Crystal & System & Theory & Remark & Formation energy of the most favorable site in the 0 charge state [eV] \\
\hline
missing oxygen atom in a low-density amorphous InGaZnO$_4$ network of 4.75 g/cm³ & N = 168 atoms, sample 8, E$_F$ − E$_{CBM}$ = 0, with respect to ½O$_2$ & DD-PBE0 & a learned potential made the glass; not checked against measurements & 2.58 \\